{"compound": "AlIn2PbSr2", "space_group": "P3m1, No. 156", "method": "optB88-vdW", "density of electronic states g(E) within roughly 0.2 eV on either side of the Fermi level [states/eV per atom]": 0.563}
{"compound": "Co3Fe5NiPt", "space_group": "Amm2, No. 38", "system": "+2% biaxial strain in the (001) plane, other dimensions held", "method": "DFT-PBEsol", "density of electronic states g(E) within roughly 0.2 eV on either side of the Fermi level [states/eV per atom]": 1.012, "spin polarisation near the Fermi level [%]": -53.49, "max. atomic spin moment m_s [μ_B]": 2.755, "elastic strain energy [meV atom⁻¹]": 10.68, "mean in-plane stress (negative in compression) [GPa]": 7.513}